Computed values

Task: estimate the scalar-relativistic Hartree-Fock result for an isolated pair of neutral H and Ba atoms (lowest electronic state found, head-on collision, by centre-of-mass energy) (remark: not checked against measurements).
Answer: distance of closest approach at 1000 eV 0.2161 Å and distance of closest approach at 3000 eV 0.1151 Å

Task: estimate the a collision-limit estimate on ωB97M(2)//PBE0-D3(BJ) result for the gas-phase reaction [YPh3]2 → 2 YPh3 (remark: not checked against measurements).
Answer: upper bound on log10(k∞/s⁻¹) at 200 °C -13.7, upper bound on log10(k∞/s⁻¹) at 300 °C -7.6 and upper bound on log10(k∞/s⁻¹) at 400 °C -3.2